MgCoTe3 [P21/m] / r2SCAN+rVV10 / theoretical density: 6.32 g/cc / decomposition energy (negative if stable): 86 meV/atom / energy of cohesion: 3.30 eV/atom / total density of states (TDOS) at EF: 0.31 per eV per atom